With DFT-LDA, we obtain for Ge1 Pt2 Si1 (space group Pmma, no. 51) a density of states within about 0.2 eV of the Fermi energy of 0.181 states/eV per atom.